Simulation summary

Compound  Symmetry  Case  Method  Result
Pd₂Ti  I4/mmm  Sn-for-Pd substitution (SnPd), 1 in 18  PET-OMAD-S (machine-learned potential)  substitution energy -0.16 eV
Mo₅Nb  C2/m  W-for-Nb substitution (WNb), 1 in 6  r2SCAN+SOC  density of states within about 0.4 eV of the Fermi energy 0.527 states/eV per atom
Sc₂SiTe(101̄0) surface  R3̄m  6.8 Å film  r2SCAN meta-GGA  E_vac − EF 3.10 eV
LiCaSb  Pnma  (001) surface, 12.3 Å film  HSE06 hybrid DFT  EA 1.68 eV